According to r2SCAN meta-GGA, an Ir substitutional on Mg in MgO2Zn (space group Pmc2_1) (ordered phase of the alloy) has a Q_Bader(Ir), q = +3 of 1.88 e, a Q_Bader(Ir), q = +2 of 1.58 e, a Q_Bader(Ir), q = +1 of 1.24 e and a Q_Bader(Ir), q = 0 of 0.82 e.